Task: estimate the r²SCAN+rVV10, for the best-conducting or the mean polarisation result for PbTe2 (space group I4/mcm).
Answer: photon energy at which the interband ε_2 reaches 1 for the best-conducting or the mean polarization 0.31 eV

Q: What does r²SCAN, for the best-conducting or the mean polarisation give for In11S16 (space group P-4m2)?
A: The photon energy at which the interband ε_2 reaches 1 for the best-conducting or the mean polarization is 0.34 eV and the lowest plasmon energy (best-conducting or mean polarization) is 0.90 eV.